Computed values

amorphous HfO$_{2}$ with 6.7 OH per nm² after the reaction O-H* + MoCp2H2 → O-MoH(C$_{5}$H$_{5}$)$_{2}$* + H$_{2}$, reaction MoH(C5H5)2* + H2 → MoH2(C5H5)* + CpH, 1.19 nm² cell; r2SCAN+rVV10 (remark: not checked against measurements; one patch of a glass that a learned potential made; the reference surface relaxed to a lower form); reaction energy to the adsorbed products, relative to the separated reactants 0.42 eV; reaction energy to the fully separated products, referenced to the separated reactants 1.45 eV; ΔE, separated reactants → separated products, annealed surface 0.86 eV; reaction energy for desorption of the gaseous product 1.03 eV